At the HSE06 hybrid DFT level, the (100) face of FrK2CrO4 in #121 (15.9 Å slab) (remark: doubtful: it includes the strain energy of another functional's geometry) shows a surface energy γ of 0.32 J m-2. According to DFT (PBEsol), Nb6NiAu in Pm-3 has a DOS within ~0.4 eV of EF of 1.162 states/eV per atom. According to DFT (PBEsol), the (001) face of Ru4Ni in #71 (6.5 Å slab) has a DOS within ~0.2 eV of EF of 1.230 states/eV per atom. According to GFN1-xTB (tight binding), SiGe8C in Cm has a calculated band gap Eg of 0.00 eV. At the HSE06 hybrid DFT level, Ag3ScAl2O6 in C2/m shows a calculated band gap Eg of 2.91 eV. According to MS1, the (001) surface of NaFeGe2O6 in C2/c (5.3 Å film) (remark: not the ground state; doubtful: it includes the strain energy of another functional's geometry) has a surface energy γ of 1.09 J m-2. According to r2SCAN meta-GGA, Sr substituting for La (site 2 of 2) in La2YScO6 in R3 (1 in 6) has an energy of substitution of 3.86 eV. According to r2SCAN meta-GGA, Hf2TaIr in P4/mmm has an a of 3.265 Å and a c-axis lattice parameter of 6.956 Å. At the DFT (PBEsol) level, TaTi2C3 in #164 shows a DOS within ~0.2 eV of EF of 0.257 states/eV per atom. According to HISS, the (100) face of SrCa4S5 in #12 (11.6 Å slab) has an E_vac − E_VBM of 5.36 eV. According to DFT (PBEsol), the (11-20) face of YScCS in #160 (8.9 Å slab) has a calculated band gap Eg of 0.00 eV. According to HSE06 hybrid DFT, In2Ga6AsPSb6 in Imm2 has a ΔEf of -0.27 eV/atom. According to DFT (PBEsol), Ga2Al2NP3 in Cm (remark: without LO-TO splitting) has a highest optical phonon frequency at Γ of 573 cm^-1. At the r2SCAN meta-GGA level, a neutral vacancy on the S sublattice in Sr2Sc2Bi2S in #139 (35-atom supercell, elemental reference states) shows a formation enthalpy of 4.01 eV. At the MACE-MPA-0 (machine-learned potential) level, the (110) face of Sc5ZrIn4 in #123 (9.3 Å slab) shows a surface energy γ of 1.06 J m-2. At the optB88-vdW level, TiSi6C7 in #44 (remark: doubtful: it includes the strain energy of another functional's geometry) shows a ΔEf of -0.25 eV/atom.